Calculated properties

At the HSE06 + SOC level, electron transport in Al5P3Se3 (Pmm2) shows a Seebeck coefficient at 300 K and a carrier concentration of 1e+18 cm⁻³ of -388 μV K⁻¹, a Seebeck coefficient at 300 K and a carrier concentration of 1e+19 cm⁻³ of -206 μV K⁻¹, a Seebeck coefficient at 300 K and a carrier concentration of 1e+20 cm⁻³ of -86 μV K⁻¹ and a Seebeck coefficient at 300 K and a carrier concentration of 1e+21 cm⁻³ of -28 μV K⁻¹. According to r²SCAN + SOC, valence-band holes in Rb2AgPS4 (P-1) has a Seebeck coefficient at 300 K and a carrier concentration of 1e+18 cm⁻³ of 677 μV K⁻¹, a Seebeck coefficient at 300 K and a carrier concentration of 1e+19 cm⁻³ of 479 μV K⁻¹, a Seebeck coefficient at 300 K and a carrier concentration of 1e+20 cm⁻³ of 285 μV K⁻¹ and a Seebeck coefficient at 300 K and a carrier concentration of 1e+21 cm⁻³ of 102 μV K⁻¹. At the HSE06 + SOC level, electron transport in Cu2HgSiSe2S2 (C2) shows a Seebeck coefficient at 600 K and a carrier concentration of 1e+18 cm⁻³ of -359 μV K⁻¹, a Seebeck coefficient at 600 K and a carrier concentration of 1e+19 cm⁻³ of -178 μV K⁻¹ and a Seebeck coefficient at 600 K and a carrier concentration of 1e+20 cm⁻³ of -75 μV K⁻¹. According to r²SCAN+rVV10, CdIn2SnAs4 (I-42m) (at T = 300 K) has a 50% thermal conductivity accumulation frequency at 100 nm grain size of 46 cm⁻¹ and a 90% thermal conductivity accumulation frequency at 100 nm grain size of 113 cm⁻¹. At the r²SCAN+rVV10 level, molybdenum ditelluride (P-6m2) (at T = 300 K) shows a median heat-carrier speed in the most thermally conductive direction of 1.9 km s⁻¹ and a median lifetime of the phonons responsible for heat conduction along the easiest heat-flow direction of 36 ps. According to r²SCAN + SOC, electron transport in BaSr5Te6 (C2/m) has a maximum PF/τ at 300 K of 10 ×10¹⁰ W/(m K² s), a maximum PF/τ at 600 K of 27 ×10¹⁰ W/(m K² s) and a maximum PF/τ at 900 K of 45 ×10¹⁰ W/(m K² s). According to DFT-r2SCAN, CsTaB2O6 (Pmn21) has a static k value of 14.1. At the DFT-r2SCAN level, Zr3Cu4Si2 (P-62m) shows an electrical resistivity along the a axis at 300 K of 82 μΩ cm and an electrical resistivity along the c axis at 300 K of 66 μΩ cm.